## reduced-density amorphous InGaZnO4 (ρ = 5.24 g cm⁻³), O atom (bonded to 3 Ga and 1 Zn; 2.86 Å from the defect) at an O vacancy (charge 0; the missing O was bonded to 2 In and 1 Ga; nearest metals In at 1.7 Å, In at 1.8 Å, Ga at 2.2 Å, Ga at 2.9 Å and In at 3.4 Å)
LAK on r2SCAN geometries results
remark: such values missed their lab check; a learned potential made the glass
C_Q (e²qQ/h) of ¹⁷O: -2.53 MHz